First-principles data

crystal & symmetry & system & functional & distance between the film's outermost nuclei other than H [Å] & shortest distance between two atoms other than H [Å] \\
\hline
SnGe$_3$ & Imm2, #44 & (010) facet, H-capped slab of thickness 6.8 Å & r²SCAN & 4.285 & 2.444 \\